Simulation summary

With PET-MAD-S 1.6+D3(BJ) (machine-learned potential), we obtain for Al₂SiO₅ in C2/c a Hill shear modulus of 156.1 GPa, a Hill-averaged Young's modulus of 387.1 GPa and an energy relative to the P1̄ phase of 76.40 meV per atom. When Al2SiO5 (sillimanite, Pnma) is measured, the shear modulus is 92.9 GPa and the Young's modulus is 236 GPa (single crystal, isotropic average).